Within DFT (PBEsol), hafnium nitride (Hf4N3) (R-3m) is found to have a bulk modulus of 237 GPa.
Within r2SCAN meta-GGA, Tl2PbS2 (P-3m1) is found to have a bulk modulus of 21 GPa.